PBEsol predicts that rocksalt LuSe (remark: without LO-TO splitting) has a top zone-centre optical mode of 192 cm⁻¹.
PET-OMat-S (machine-learned potential) gives PtPdSi$_{2}$ (space group P2$_{1}$) (remark: without LO-TO splitting) a top zone-centre optical mode of 396 cm⁻¹.
PET-OMAD-S (machine-learned potential) predicts that InGaAlP$_{3}$ (space group P3m1) (remark: without LO-TO splitting) has a top zone-centre optical mode of 444 cm⁻¹.
MACE-MPA-0 (machine-learned potential) predicts that CuSnO$_{2}$ (space group P4/nmm) (remark: without LO-TO splitting) has a top zone-centre optical mode of 517 cm⁻¹.
r²SCAN predicts that Ta$_{3}$Mo$_{3}$N$_{4}$ (space group P4mm) (+0.5% [110] uniaxial strain) (remark: without LO-TO splitting) has a top zone-centre optical mode of 615 cm⁻¹.
MACE-MPA-0+D3(BJ) (machine-learned potential) predicts that In$_{4}$GaAl$_{2}$P$_{7}$ (space group R3m) (remark: without LO-TO splitting) has a top zone-centre optical mode of 444 cm⁻¹.
PBE gives ordered Ta$_{0.5}$Nb$_{0.5}$C (space group R$\bar{3}$m) (remark: without LO-TO splitting) a top zone-centre optical mode of 659 cm⁻¹.
EAM (force field) gives WNi2Al (space group Fm-3m) (remark: without LO-TO splitting) a top zone-centre optical mode of 284 cm⁻¹.
MACE-MPA-0 (machine-learned potential) gives Ti$_{3}$Cu$_{2}$Ag (space group Pmmn) (remark: without LO-TO splitting) a top zone-centre optical mode of 291 cm⁻¹.
SevenNet-0 (machine-learned potential) predicts that K$_{2}$PbO$_{3}$ (space group Cmcm) (remark: without LO-TO splitting) has a top zone-centre optical mode of 569 cm⁻¹.
rVV10 gives TiPBr (space group P-6m2) (-1.5% biaxial strain in the (0001) plane) (remark: without LO-TO splitting) a top zone-centre optical mode of 434 cm⁻¹.
LDA predicts that YHg (space group Pm$\bar{3}$m) (remark: without LO-TO splitting) has a top zone-centre optical mode of 106 cm⁻¹.